Computed values

Task: estimate the HSE06 (partly with r²SCAN force constants) + T-matrix result for Se on C's site in C in Fd-3m (neutral) (remark: not checked against measurements; from a small supercell, whose images affect the defect strongly; rough, as an atom is too loosely held to be harmonic; rough, as it relaxed to another structure than r2SCAN's; that move may be an artifact of one k-point; rough, as its distortion may be an artifact of one k-point).
Answer: resonant frequency of phonon–defect scattering 1.4 THz

Task: estimate the PBEsol (partly with r²SCAN force constants) + T-matrix result for the Pt_C defect in 4H-silicon carbide (4H, C(k) site, q = +2) (remark: not checked against measurements; the defect's scattering is probably a little low; a weak resonance can come from the cell's size; from a small supercell, whose images affect the defect strongly).
Answer: resonant frequency of phonon–defect scattering 1.8 THz

Task: estimate the HSE06 (partly with r²SCAN force constants) + T-matrix result for the Zn_i defect in zincblende gallium arsenide in F-43m (charge state +2) (remark: not checked against measurements; the defect's scattering is probably a little low; a weak resonance can come from the cell's size).
Answer: resonant frequency of phonon–defect scattering 3.7 THz

Task: estimate the PBEsol (partly with r²SCAN force constants) + T-matrix result for Se on Si's site in diamond cubic Si in Fd-3m (charge +2) (remark: not checked against measurements; from a small supercell, whose images affect the defect strongly).
Answer: resonant frequency of phonon–defect scattering 6.7 THz